Computed values

rev-vdW-DF2 predicts that an adlayer of MeCp on Sc/Si-terminated ScSi(010) (axes c < a < b) (surface cell area 1.6 nm²) has a Φ at 2.5 adsorbates per nm² of 3.32 eV, an adsorbate Bader charge, averaged over the adlayer, at 2.5 adsorbates/nm² of -0.74 e, a Φ at 3.1 adsorbates per nm² of 3.65 eV, an adsorbate Bader charge, averaged over the adlayer, at 3.1 adsorbates/nm² of -0.70 e, a Φ at 4.4 adsorbates per nm² of 3.95 eV and an adsorbate Bader charge, averaged over the adlayer, at 4.4 adsorbates/nm² of -0.65 e.
rev-vdW-DF2 predicts that CN* on Ru(101̄1) (surface cell area 0.93 nm²) has a Φ at 9.7 adsorbates per nm² of 7.47 eV, an adsorbate Bader charge, averaged over the adlayer, at 9.7 adsorbates/nm² of -0.56 e, a Φ at 10.8 adsorbates per nm² of 7.81 eV and an adsorbate Bader charge, averaged over the adlayer, at 10.8 adsorbates/nm² of -0.53 e.
r2SCAN+rVV10 predicts that an Nb(110) substrate with a pseudomorphic Re coating (2-layer film) has a work function of 4.80 eV, a min. distance, first deposited layer to substrate niobium atoms of 2.74 Å, a Bader partial charge per atom in the first layer of -0.29 e, a magnitude of the Hirshfeld spin population N↑ − N↓ per atom in the top layer of 0.00 Bohr magnetons and a top-layer d-band centroid relative to the Fermi energy of -0.63 eV.
rev-vdW-DF2 gives an acetylacetonate adlayer on the Al/Ni-terminated NiAl(110) slab (0.94 nm² cell, acac: acetylacetonate) a Φ at 4.3 adsorbates per nm² of 2.58 eV and an adsorbate Bader charge, averaged over the adlayer, at 4.3 adsorbates/nm² of -1.23 e.
RPBE on rescaled r2SCAN geometries gives a freestanding NW (wire axis ∥ [100], D = 0.45 nm) of platinum silicide (No. 62) (Pt₃Si₃ per period, 6 atoms in total) (remark: this method missed its lab check on elements' work functions; partly reconstructed from the ideal cut; counted from a Fermi level inside its gap) a work function of 4.47 eV.
r2SCAN+rVV10 predicts that an isolated Cr atom on unsupported graphene with a carbon divacancy (as-landed position, N_sheet = 70 with PBC) has a Φ (atom side) of 4.16 eV.
r2SCAN+rVV10 gives an Mo(100) substrate with a pseudomorphic Cu coating (1-ML overlayer) (remark: the slab's magnetism may be an artefact) a work function of 4.81 eV, a min. distance, first deposited layer to substrate molybdenum atoms of 2.62 Å, a Bader partial charge per atom in the first layer of -0.29 e, a magnitude of the Hirshfeld spin population N↑ − N↓ per atom in the top layer of 0.04 Bohr magnetons and a top-layer d-band centroid relative to the Fermi energy of -2.47 eV.
r2SCAN+rVV10 gives pseudomorphic Ta on Rh(100) (1 monolayer) a work function of 5.07 eV, a min. distance, first deposited layer to substrate rhodium atoms of 2.75 Å, a Bader partial charge per atom in the first layer of 0.47 e, a magnitude of the Hirshfeld spin population N↑ − N↓ per atom in the top layer of 0.00 Bohr magnetons and a top-layer d-band centroid relative to the Fermi energy of 0.84 eV.